Computed values

EuGe2-type barium disilicide, ε_biax = -1.5% in the (11-20) plane | WC | mean density of states in a window of roughly ±0.2 eV centred on EF: 0.347 states/eV per atom
CoPdAg2In (No. 156), ε_biax = +2.4% in the (0001) plane | r2SCAN | mean density of states in a window of roughly ±0.2 eV centred on EF: 0.487 states/eV per atom | spin polarization near the Fermi level: -27.00 % | largest local magnetic moment (spin contribution): 2.112 μ_B | strain-induced change in total energy: 10.13 meV atom⁻¹ | mean biaxial stress (tension positive): 3.607 GPa
Mg5Ni (No. 123) | PBEsol | mean density of states in a window of roughly ±0.2 eV centred on EF: 0.437 states/eV per atom
CaPtSiGe2 (I4mm) | WC | mean density of states in a window of roughly ±0.2 eV centred on EF: 0.325 states/eV per atom
Zr2Ir (I4/mmm) | r2SCAN+D3(BJ)+SOC | mean density of states in a window of roughly ±0.2 eV centred on EF: 0.619 states/eV per atom | avg. Fermi velocity vF: 4.034 10⁵ m/s
HfIrAuSn (No. 119), using the HfIrRhSn cell parameters | r2SCAN | mean density of states in a window of roughly ±0.2 eV centred on EF: 0.254 states/eV per atom | avg. Fermi velocity vF: 3.791 10⁵ m/s
θ-tantalum nitride | PBEsol | mean density of states in a window of roughly ±0.2 eV centred on EF: 0.035 states/eV per atom
CaAuSb (P63mc) | BEEF-vdW | mean density of states in a window of roughly ±0.2 eV centred on EF: 0.050 states/eV per atom | Voigt–Reuss–Hill shear modulus: 21.52 GPa | Young's modulus (Voigt–Reuss–Hill average): 54.78 GPa | C11: 105.7 GPa | C12: 60.92 GPa | C13: 20.43 GPa
ZrHgTe2 (R-3m) | WC | mean density of states in a window of roughly ±0.2 eV centred on EF: 0.241 states/eV per atom | avg. Fermi velocity vF: 4.210 10⁵ m/s
Ag3Al (Pm-3m), on the lattice of Ag3In | r2SCAN | mean density of states in a window of roughly ±0.2 eV centred on EF: 0.306 states/eV per atom | avg. Fermi velocity vF: 11.88 10⁵ m/s | isotropically averaged Drude plasma energy: 8.235 eV | mean ρ0 × λ over crystal directions: 9.239 10⁻¹⁶ Ω m²
HfNbC2 (No. 123) | vdW-DF-C09 | mean density of states in a window of roughly ±0.2 eV centred on EF: 0.298 states/eV per atom | avg. Fermi velocity vF: 7.057 10⁵ m/s
LaAg3In2 (Cmmm) | PBEsol | mean density of states in a window of roughly ±0.2 eV centred on EF: 0.436 states/eV per atom | Voigt–Reuss–Hill shear modulus: 38.14 GPa | Young's modulus (Voigt–Reuss–Hill average): 99.23 GPa | isotropically averaged Drude plasma energy: 5.005 eV | mean ρ0 × λ over crystal directions: 14.32 10⁻¹⁶ Ω m² | polycrystalline Poisson's ratio ν (Hill average): 0.301
Hf2ZrIn3 (No. 65) | rev-vdW-DF2 | mean density of states in a window of roughly ±0.2 eV centred on EF: 0.631 states/eV per atom
V2Ru3 (I4/mmm) | WC | mean density of states in a window of roughly ±0.2 eV centred on EF: 0.835 states/eV per atom
B2 RuZr (Pm-3m) | r2SCAN+SOC | mean density of states in a window of roughly ±0.2 eV centred on EF: 0.257 states/eV per atom | avg. Fermi velocity vF: 7.389 10⁵ m/s
cobalt diantimonide (No. 140) | PBEsol | mean density of states in a window of roughly ±0.2 eV centred on EF: 0.850 states/eV per atom | C11: 167.2 GPa | C12: 92.88 GPa | C13: 78.66 GPa | C33: 160.3 GPa | C44: -6.70 GPa
MgRuGa (No. 107) | HISS | mean density of states in a window of roughly ±0.2 eV centred on EF: 0.254 states/eV per atom | avg. Fermi velocity vF: 7.416 10⁵ m/s | Voigt–Reuss–Hill shear modulus: 69.63 GPa | Young's modulus (Voigt–Reuss–Hill average): 166.2 GPa | C11: 226.0 GPa | C12: 86.88 GPa
Ba5In (No. 123), ε_biax = -1.2% in the (100) plane | HSE12 | mean density of states in a window of roughly ±0.2 eV centred on EF: 1.040 states/eV per atom | strain-induced change in total energy: 1.436 meV atom⁻¹ | mean biaxial stress (tension positive): -0.306 GPa
inverse Heusler Fe2CoSi, ε_biax = +1.5% in the (001) plane | SCAN+rVV10 | mean density of states in a window of roughly ±0.2 eV centred on EF: 0.370 states/eV per atom | avg. Fermi velocity vF: 4.308 10⁵ m/s | spin polarization near the Fermi level: 42.23 % | largest local magnetic moment (spin contribution): 2.779 μ_B | strain-induced change in total energy: 5.130 meV atom⁻¹ | mean biaxial stress (tension positive): 4.701 GPa
SrZnAg (No. 187), using the SrAuAg cell parameters | HSE06 | mean density of states in a window of roughly ±0.2 eV centred on EF: 0.545 states/eV per atom
SrAu2As2 (No. 139), using the SrPd2As2 cell parameters | OFR2 | mean density of states in a window of roughly ±0.2 eV centred on EF: 0.371 states/eV per atom
CuPtB2 (No. 119), at 4.5 gigapascals | vdW-DF-cx | mean density of states in a window of roughly ±0.2 eV centred on EF: 0.265 states/eV per atom | avg. Fermi velocity vF: 7.872 10⁵ m/s
MgHfIrIn (F-43m) | WC | mean density of states in a window of roughly ±0.2 eV centred on EF: 0.445 states/eV per atom | avg. Fermi velocity vF: 4.018 10⁵ m/s
CdAg (No. 141), using the AuAg cell parameters | r2SCAN | mean density of states in a window of roughly ±0.2 eV centred on EF: 0.268 states/eV per atom | avg. Fermi velocity vF: 14.12 10⁵ m/s | isotropically averaged Drude plasma energy: 9.539 eV | ħω_p,ab: 9.532 eV | unscreened plasma frequency along c: 9.553 eV | mean ρ0 × λ over crystal directions: 8.445 10⁻¹⁶ Ω m²
Hf2Au3Ag (No. 99) | r2SCAN | mean density of states in a window of roughly ±0.2 eV centred on EF: 0.489 states/eV per atom | C11: 167.7 GPa | C12: 169.8 GPa | C13: 119.7 GPa | C33: 279.2 GPa | C44: 57.80 GPa
SrCuGe (No. 194) | MN12-L | mean density of states in a window of roughly ±0.2 eV centred on EF: 0.807 states/eV per atom
W2RuAg (No. 65) | LDA (VWN) | mean density of states in a window of roughly ±0.2 eV centred on EF: 0.655 states/eV per atom
Hf4PtPd (P4/mmm) | HSE06 | mean density of states in a window of roughly ±0.2 eV centred on EF: 0.443 states/eV per atom
Ba2Au3Si (Pmm2) | PBEsol | mean density of states in a window of roughly ±0.2 eV centred on EF: 0.585 states/eV per atom | Voigt–Reuss–Hill shear modulus: 19.58 GPa | Young's modulus (Voigt–Reuss–Hill average): 52.63 GPa | polycrystalline Poisson's ratio ν (Hill average): 0.344 | polycrystalline longitudinal sound velocity: 2.981 km/s | transverse wave speed cT in a polycrystalline solid: 1.455 km/s
Ta2Nb2CN3 (Pmm2) | SCAN | mean density of states in a window of roughly ±0.2 eV centred on EF: 0.403 states/eV per atom
La4SnGe3 (Cm), -3% biaxial strain in the (010) plane | SCAN | mean density of states in a window of roughly ±0.2 eV centred on EF: 0.886 states/eV per atom
GaAl3N2Sb2 (No. 35) | LDA | mean density of states in a window of roughly ±0.2 eV centred on EF: 0.221 states/eV per atom